* Mg2Hf2Ti [I4/mmm], (110) surface, 8.5 Å film: mBEEF (remark: doubtful: it includes the strain energy of another functional's geometry) surface energy γ 1.5 J/m^2
* Y6In5Ga [Cmmm], (100) surface, 7.8 Å film: DFT-HSE06 (remark: doubtful: it includes the strain energy of another functional's geometry) surface energy γ 1.0 J/m^2